Simulation summary

Ni7Sn (P-6m2) by r²SCAN+rVV10 -> calculated electronic band gap 0.00 eV
MnIrCoSn intermetallic (F-43m) by MACE-MPA-0 (machine-learned potential) -> longitudinal wave velocity of the polycrystalline aggregate 4.564 km s⁻¹, transverse acoustic velocity v<sub>T</sub> in polycrystalline form 1.940 km s⁻¹, Debye characteristic temperature from elastic data 265.9 K
V11Fe (Immm) by PET-OMat-S (machine-learned potential) -> wavenumber of the lowest-lying optical phonon at the Brillouin zone centre (negative if imaginary) 136.0 1/cm
PdNb2Se6, sheet, on the lattice of PdNb2S6 by r²SCAN -> WF 5.23 eV